Computed values

formula & system & method & remark & adsorption energy before reaction (negative if bound) [eV] & reaction energy (from the separated reactants to the separated products) [eV] & reaction energy (from the separated reactants to the separated products, at the best site found) [eV] & reaction energy (from the separated reactants to the adsorbed products, before desorption) [eV] \\
\hline
hydroxylated hexagonal La₂O₃(0001) (10.0 OH nm⁻²) & reaction O-H* + Zr(NMe2)4 → O-Zr(NMe2)3* + HNMe2 (first ligand exchange), 1.20 nm² cell & HSE06-D3(BJ)//r2SCAN+rVV10 & not checked against measurements & -2.29 & -2.61 & -2.62 & -2.35 \\